1. tetragonal AlInP<sub>2</sub>(001) [zincblende (100)] on top of rhombohedral La<sub>4</sub>Ti<sub>3</sub>O<sub>12</sub>(10-14): r2SCAN+rVV10 with HSE06 band edges VBM of AlInP<sub>2</sub> relative to La<sub>4</sub>Ti<sub>3</sub>O<sub>12</sub> 2.60 eV, CBM of AlInP<sub>2</sub> relative to La<sub>4</sub>Ti<sub>3</sub>O<sub>12</sub> 0.296 eV
2. hexagonal ZnS(10-10) on top of tetragonal BaTiO<sub>3</sub>(100): r2SCAN+rVV10 with HSE06 band edges VBM of ZnS relative to BaTiO<sub>3</sub> -0.533 eV, CBM of ZnS relative to BaTiO<sub>3</sub> -0.375 eV
3. Fm-3m Xe(100) on P-4m2 InGaP2(100) [zincblende (110)]: r2SCAN+rVV10 with HSE06 band edges VBM of Xe relative to InGaP<sub>2</sub> -2.88 eV, CBM of Xe relative to InGaP<sub>2</sub> 2.31 eV
4. Cmc21 Ca3Ti2O7(100) on P4/nmm BiOF(001): r2SCAN+rVV10 with HSE06 band edges VBM of Ca<sub>3</sub>Ti<sub>2</sub>O<sub>7</sub> relative to BiOF 0.994 eV, CBM of Ca<sub>3</sub>Ti<sub>2</sub>O<sub>7</sub> relative to BiOF 0.823 eV
5. orthorhombic InGaN<sub>2</sub>(100) [wurtzite (11-20)] on top of cubic AlP(110): r2SCAN+rVV10 with HSE06 band edges VBM of InGaN<sub>2</sub> relative to AlP -0.605 eV, CBM of InGaN<sub>2</sub> relative to AlP -1.28 eV
6. cubic CdF<sub>2</sub>(110) on top of cubic ZnS(110): r2SCAN+rVV10 with HSE06 band edges VBM of CdF<sub>2</sub> relative to ZnS -3.19 eV, CBM of CdF<sub>2</sub> relative to ZnS -1.37 eV
7. cubic Cu<sub>3</sub>VS<sub>4</sub>(100) on top of B1 KI(100): r2SCAN+rVV10 with HSE06 band edges VBM of Cu<sub>3</sub>VS<sub>4</sub> relative to KI 1.02 eV, CBM of Cu<sub>3</sub>VS<sub>4</sub> relative to KI -1.69 eV
8. orthorhombic Sr<sub>3</sub>P<sub>4</sub>(010) on top of wurtzite-stannite Cu<sub>2</sub>ZnSiS<sub>4</sub>(010): r2SCAN+rVV10 with HSE06 band edges VBM of Sr<sub>3</sub>P<sub>4</sub> relative to Cu<sub>2</sub>ZnSiS<sub>4</sub> 0.986 eV, CBM of Sr<sub>3</sub>P<sub>4</sub> relative to Cu<sub>2</sub>ZnSiS<sub>4</sub> -0.213 eV